Calculated properties

* amorphous SiO2 with an orthorhombic Hf0.5Zr0.5O2(100) overlayer, O atom (bonded to 1 Si at 1.62 Å and 1 Hf at 2.11 Å with an angle of 100°; 4.8 Å from the defect's centre; 0.8 Å into the amorphous SiO2 from the interface) at an O vacancy with 2 La in place of Hf and Zr beside it (charge -2; 0.8 Å into the orthorhombic Hf0.5Zr0.5O2 from the interface) in a stack: r2SCAN ΔSCF on HSE06 geometries (remark: atoms' shifts narrowly missed their lab check; one small model of the interface; the alloy is an ordered stand-in; includes this model's interface dipole) core-level O 1s binding-energy shift (relative to the mean line inside the orthorhombic Hf0.5Zr0.5O2 without the defect) -0.28 eV
* amorphous In2O3, O atom (of a hydroxyl; neighbours In at 2.23 Å (which has 5 O), In at 2.27 Å (6 O), In at 2.42 Å (6 O); H at 0.993 Å; 0.99 Å from the defect) at interstitial H (charge -1; as a hydroxyl; nearest metals In at 2.6 Å, In at 2.7 Å, In at 2.7 Å, In at 2.8 Å and In at 2.9 Å): HSE06 on r2SCAN geometries (remark: such values missed their lab check; a learned potential made the glass; it may ionize in a larger cell; metals trap two of the electrons, and in HSE06 such forms are almost never as stable as charge +1; includes a lasting rearrangement of the glass) quadrupole coupling C_Q of ¹⁷O -3.79 MHz, field-gradient asymmetry η 0.09